Task: estimate the r2SCAN shifted to the HSE06 gap result for Ba3 F12 Y2 (space group P4/mbm).
Answer: onset of direct absorption at 1 per μm 9.50 eV, theoretical onset above band gap 0.11 eV, onset of direct absorption at 10 per μm 9.93 eV, direct absorption at 589 nm 0.00 per μm and efficiency of an ideal solar cell 0.5 μm thick by direct absorption 0.0 %

Task: estimate the r²SCAN result for Ni2 Pd1 Y6 (space group Immm).
Answer: plasma frequency 1.53 eV, rms Fermi velocity 1.65 ×10⁵ m/s, resistivity times mean free path 38.3 ×10⁻¹⁶ Ω m², lowest plasma frequency 1.30 eV, highest plasma frequency 1.66 eV and resistivity times mean free path along best axis 32.4 ×10⁻¹⁶ Ω m²